LuOBr [R-3m], sheet, 2 layers
functional: optB88-vdW
computed band-gap energy: 3.7 eV

Au3AgCu2 [P4/mmm]
functional: BEEF-vdW
density of states within about 0.2 eV of the Fermi energy: 0.285 states/eV per atom

CsHO [Pnma], (100) surface, 8.8 Å film
functional: HISS
remark: doubtful: it includes the strain energy of another functional's geometry
surface energy per unit area: 0.2 J/m2

rhombohedral Pb4Sn3S7 [R3m]
functional: GGA-PBEsol
cell parameter a: 4.123 Å
lattice parameter c: 70.72 Å

tetragonal Cd3Zn2Te5(100) [I-4m2], 6.7 Å film
functional: HSE06 hybrid DFT
E_vac − E_CBM: 3.4 eV

imiterite (Ag2HgS2), (010) surface, 11.8 Å film
functional: HSEsol
computed direct band gap: 1.621 eV

wurtzstannite copper zinc tin sulphide, P dopant on a S site (P_S) (site 3 of 3), 1 in 16
functional: HSE06 hybrid DFT
computed widest gap in the density of states around E_F: 1.153 eV
computed HOMO-LUMO gap: 0.000 eV

rhombohedral La5Y3S8 [R-3m], neutral vacant La site (Va_La) (site 1 of 3), 32-atom cell, from the pure elements
functional: r2SCAN meta-GGA
defect formation energy: 2.2 eV